Calculated properties

r2SCAN molecular dynamics gives the recoil ejection of Br from the surface of rearranged form of bare monoclinic HfO2(001), then modified (O replaced by 2 Br: 0.9 per nm²) (kick along the outward normal to the Br atom, which has 3 Br-Hf bonds to the surface and lies 0.69 Å below the highest atom, 1.06 nm² cell at 0 K, one trajectory after a recoil of 6.328 eV) an instantaneous E_k of Br in the surface-normal direction at 136.81 fs of 1.13 eV.
r2SCAN on r2SCAN+rVV10 geometries gives a free-standing (100) film of 6 cation layers cut from polar orthorhombic (Pca21) ZrO2 (polar axis c, 1×2 cell, bare, doped with 1 Ba for Zr and 1 O vacancy per 51 Å² cell, dopants in the second cation layer) (remark: the same calculation in r2SCAN+rVV10 missed its lab check; includes a lasting rearrangement of the host) an E_seg of Ba referenced to the middle of the film, negative = favorable of -0.636 eV per Ba.
HSE06 ΔSCF on r2SCAN+rVV10 geometries predicts that a surface Si atom (bonded to 3 Si, and to N of the adsorbate; 0.4 Å below the adsorbate-free surface's top heavy atom; one of 2 alike) beside intact adsorbed Zr(NEtMe)4 on pristine p(2×2)-reconstructed Si(100) with buckled dimers (at a coverage of 0.42/nm²) (remark: its lab check passed, but had no case like this; partly dissociated, with a bond stretched by over 18%) has a BE(Si 2p3/2) relative to E_vac of the surface prior to adsorption (single-line experimental calibration) of 104.75 eV and a Si 2p3/2 CLS relative to the substrate component of 0.46 eV.
DFT (PBEsol) gives the band of the antisymmetric C-H stretch of CH2 bonded to C and N (the lower in wavenumber of 2 such; one mode per cell) at the reacting site after the step Hf(NEtMe)4 → Hf(NEtMe)3* + NEtMe* on p(2×2) buckled-dimer reconstruction of clean Ge(100) (A_cell = 1.3 nm²) (remark: not checked against measurements; another conformer than in r2SCAN+rVV10; the product may have lower forms; rough, from few k-points) an integrated IR absorption intensity per cell, summed over both in-plane polarisations of 31 km/mol.
one-shot HSE06 on r2SCAN+rVV10 orbitals and geometries gives the 6-cation-layer free-standing (001) slab of C2/m θ-Al2O3 (Miller indices based on a 11.8 × 2.9 × 5.6 Å unit cell, relaxed in-plane lattice constants, areas taken before relaxation, unpassivated) (remark: this method missed its lab check; the k-mesh can miss a band edge) an ionisation potential from the bulk valence band maximum averaged over the two faces of 11.04 eV.
RPBE//rev-vdW-DF2 gives CH2CH2OH adsorbed on Mo(110) precovered with 1.1 PhMe per nm² (lateral cell area: 1.75 nm²) (remark: the same calculation in rev-vdW-DF2 missed its lab check on clean surfaces; the clean surface was searched harder than the layer; the clean surface's cell may differ in width) a change in E_ads with respect to the pristine surface (positive = less strongly bound) of 0.07 eV.
DFT (PBEsol) gives a single Ti adatom on 3% biaxially tensile-strained Ag(111) (remark: not checked against measurements) a hopping barrier along the easiest diffusion direction of 0.028 eV.
hybrid DFT (HSE06) gives Y_Hf-H_i in ordered Hf0.5Zr0.5O2 (Pc, no. 7) (polar orthorhombic phase, Hf and Zr in alternate (001) planes, charge +1, spin 1/2, about C1 symmetry, nucleus: Y with 8 O at 2.14 to 3.06 Å and 1 H at 2.74 Å, part of the defect, 2.38 Å from the atom with the most spin) (remark: the isotropic part lacks core polarization) an isotropic hyperfine constant a of yttrium-89 of 0.96 MHz and an A_dip(⁸⁹Y) (A∥ = A_iso + 2A_dip) of -0.58 MHz.
TASK gives O interstitial near the amorphous ZrO2/amorphous Al2O3 interface (4.4 Å into amorphous ZrO2 from interface 2, bonded to 2 O + 1 Zr at charge +2 and to 3 Zr at charge -2) (remark: one site in one model; includes a wider rearrangement of the stack; the defect moves or rebonds away from this site; its depth differs with its charge; the same calculation in HSE06 missed its lab check) an ε(0/-2) − E_VBM, a-ZrO2 of 1.12 eV.
HSE06 on r2SCAN geometries predicts that an O atom (of a hydroxyl; neighbours Ga at 1.88 Å (which has 5 O), Zn at 2.10 Å (5 O); H at 0.971 Å; 0.97 Å from the defect) at an O vacancy holding two H (charge +2; as one H on metal and a hydroxyl; the missing O was bonded to 1 Ga and 3 Zn; nearest metals Zn at 1.8 Å, Zn at 1.9 Å, Ga at 2.2 Å, Zn at 2.9 Å and Ga at 3.3 Å) in amorphous In-Ga-Zn-O (In:Ga:Zn = 1:3:2) (remark: such values missed their lab check; a learned potential made the glass) has a ¹⁷O QCC (C_Q) of -6.45 MHz and a quadrupolar asymmetry of 0.81.
r2SCAN ΔSCF on r2SCAN+rVV10 geometries gives an S atom (in FeHS; bonded to H and Fe; accepting an H bond from O) of the adsorbed product of the step O-Fe(C5H5)* + H2S → O-Fe(SH)* + CpH (earlier: FeCp2 binds at O-H and loses Cp as CpH) on (101)-oriented α-cristobalite SiO2 with a single-silanol surface concentration of 4.9 × 10¹⁴ cm⁻² (at a coverage of 0.61/nm²) (remark: not checked against measurements; the product may have lower forms) a S 2p3/2 initial-state shift vs. S bound to 2 H in H2S(g) of -0.33 eV.
HSE06-D3(BJ) on r2SCAN+rVV10 geometries gives free-standing porous graphene (ten atoms of two edge-sharing hexagons removed, all 8 rim atoms singly H-terminated) with one H2 molecule on it (remark: r2SCAN+rVV10 missed its lab check on the few such cases measured; partly strain, at r2SCAN+rVV10's lattice constant) an energy at the top of the permeation barrier, measured from the gas-phase level of 0.074 eV and a permeation barrier height E(TS) − E(physisorbed) of 0.148 eV.
hybrid DFT (HSE06) gives F_O-V_La in rhombohedral perovskite LaAlO3 (global-minimum configuration found for each charge state) (remark: rough, as the host's stress is far from linear; it may have changed its form; not checked against measurements) a formation enthalpy change of the defect in charge state -2 with -2% equibiaxial strain in the (001) plane, Fermi energy at the valence-band edge of -69 meV and a ΔE_form (+1% strain, uniaxial stress ∥ [100], q = -2, E_F at VBM, most stable orientation) of -65 meV.
r2SCAN+rVV10 gives a cluster of 6 bismuth atoms on the otherwise adsorbate-free (110) face of rutile TiO2 (most favorable adsorption geometry found, cluster unreacted with the surface) (remark: this method missed its lab check; depends on the slab's thickness) an energy released per atom when isolated adatoms aggregate into the cluster (positive if exothermic) of 1.28 eV, a binding energy of one atom to the rest of the adsorbed cluster, relative to an isolated adatom (positive if bound) of 1.10 eV, a cluster binding energy per atom with respect to atoms in vacuum (> 0 if bound) of 2.22 eV, a binding energy relative to separate adsorbed clusters of 4 and 2 atoms (positive if bound) of 1.15 eV and a binding energy relative to separate adsorbed clusters of 3 and 3 atoms (positive if bound) of 0.76 eV.
DD-r2SCAN predicts that N on C's site next to O on C's site in 4H-SiC (P63mc) (on the hexagonal site of C and the hexagonal site of C, net spin 1 μB at charge +2 and 0 μB at charge +1, in a metastable form at charge +1) (remark: the pair isn't bound at some charges; such values missed their lab check) has a reorganisation energy λ for q = +2, starting at the q = +1 equilibrium geometry of 1.17 eV, a S (q = +2, from the q = +1 geometry) of 28, an effective mode energy in charge state +2, one-dimensional +2/+1 configuration coordinate of 39 meV, a reorganisation energy λ for q = +1, starting at the q = +2 equilibrium geometry of 0.65 eV, a S (q = +1, from the q = +2 geometry) of 16 and an effective mode energy in charge state +1, one-dimensional +2/+1 configuration coordinate of 36 meV.
RPBE//rev-vdW-DF2 gives Si2H6 adsorbed on Ir(211) precovered with 1.6 hfac per nm² (1.82 nm² cell, hfac: hexafluoroacetylacetonate) (remark: the same calculation in rev-vdW-DF2 missed its lab check on clean surfaces; it may split as it lands) an adsorbate binding energy (negative = attractive) of 0.30 eV.